First-principles data

Calculations on adsorbed OH on bare Cu(100) (not dissociated, surface concentration 0.99E14 cm-2) with vdW-DF2 yield a minimum O-Cu distance between adsorbate O and surface Cu of 2.25 Å.